DFT results

Formula, Symmetry, Functional, Remark, net magnetization [μ_B/atom]
chalcopyrite CdGeAs2, -, r²SCAN+rVV10, -, 0.0
Na4Si3B3O12Br, "P-43n, No. 218", r²SCAN+rVV10, -, 0.0
LaY3Hf2Ta2N10, Pm, PBEsol, -, 0.0
Ca3Mg2As2Te2, "R-3m, No. 166", r²SCAN+rVV10, -, 0.0
YbAlV2O8, C2/m, HSE06, the magnetic order is undecided, 0.0
NiHfF7, P212121, r²SCAN+rVV10, the magnetic order is undecided, 0.3
Sc2AlSiSe4, "P-3m1, No. 164", HSE06, -, 0.0
hexagonal Mn5Si3, -, r2SCAN, -, 1.8
Pt3Ga3Ge4, "Im-3m, No. 229", r2SCAN, -, 0.0
ordered ZnTe0.25S0.75, "P3m1, No. 156", r2SCAN, -, 0.0
ZrGaAl2, "P4/mmm, No. 123", PBEsol, -, 0.0
Pd3B2, "R-3c, No. 167", r2SCAN, -, 0.0
Zn2(AsO4)(OH), "P-1, No. 2", r2SCAN, -, 0.0
Li4Mn2TiSnO8, "P4_122, No. 91", r²SCAN+U, -, 0.0
BeS, "Pc, No. 7", r2SCAN, -, 0.0
CuCrO4, "P2_1/m, No. 11", r²SCAN+rVV10, -, 0.0
Sc2TaS6, "P-31m, No. 162", r²SCAN+D4, -, 0.0
RbAgIn2O4, "P-3m1, No. 164", r2SCAN, -, 0.0
Rb2Cu5Te5, "Cmcm, No. 63", r2SCAN, -, 0.0
Cs2Hg3C22, "P2/m, No. 10", r2SCAN, -, 0.0
ZnMoO4, "I-4, No. 82", r²SCAN+U, -, 0.0
RuPt, P4/mmm, r2SCAN, -, 0.0
Li2TlMgSbSe4, P3m1, r²SCAN+rVV10, -, 0.0
Co2NiGe7, "I4/mmm, No. 139", r2SCAN, -, 0.0